Computed values

| Formula | Space group | Method | Interband ε2 averaged over 800–2500 nm |
|---|---|---|---|
| rhombohedral Ti5Al2C2N | R-3m | r2SCAN | 27 |
| tetragonal Ni2RhPt | I-4m2 | r2SCAN | 66 |
| orthorhombic Cu4Au3Zn4 | Immm | r2SCAN | 22 |
| monoclinic WPd2Pt3 | P2/m | r2SCAN | 63 |
| orthorhombic ordered Zr0.5Ti0.5Ir | Cmcm | r2SCAN | 27 |
| hexagonal HfMnSi | P-62m | r2SCAN | 33 |
| BaPdSn2Si | I4mm | r2SCAN | 30 |
| Hf3Ru4P4 | Immm | r2SCAN | 27 |
| trigonal Co2NiSb6 | P-31m | r2SCAN | 27 |
| hexagonal Zr3Ni2RhGa3 | P-62m | r2SCAN | 25 |
| tetragonal La2Pd4Pt2P | I4/mmm | r2SCAN | 30 |
| orthorhombic HfRh | Pnma | r2SCAN | 40 |
| tetragonal LaHfNbIr2 | I-4m2 | r2SCAN | 26 |
| Hf4GaC2 | Cmcm | r2SCAN | 22 |
| La2AgGa3 | Fmmm | r2SCAN | 29 |
| monoclinic Sc4SeS4 | C2/m | r2SCAN | 5.2 |
| orthorhombic MgRu5Ga6 | Immm | r2SCAN | 26 |
| rhombohedral Rh2PtCu | R3m | r2SCAN | 85 |
| hexagonal Hf4InSnB2 | P-6m2 | r2SCAN | 29 |
| hexagonal LaRh6GeSb3 | P-6m2 | r2SCAN | 23 |
| orthorhombic LaCoIn2 | Cmcm | r2SCAN | 24 |
| orthorhombic TaCoRhCu | Pmmm | r2SCAN | 29 |
| triclinic La2Ru2In3 | P-1 | r2SCAN | 27 |
| alpha-ThSi2-type AmSi2 | - | r2SCAN | 40 |
| tetragonal NiGa2 | I4/mmm | r2SCAN | 20 |
| tetragonal Ca3Sn2N2 | I4/mmm | r2SCAN | 14 |
| rhombohedral Mg2RhCu2 | R-3m | r2SCAN | 29 |
| monoclinic Nb2Mo2C3 | C2/m | r2SCAN | 41 |
| monoclinic ScPtAlSi | C2/m | r2SCAN | 24 |
| hexagonal V4ZnGaC2 | P-6m2 | r2SCAN | 36 |
| rhombohedral Ca3La3YS8 | R-3m | r²SCAN+rVV10 | 1.7 |
| hexagonal PaPt3 | P63/mmc | r2SCAN | 18 |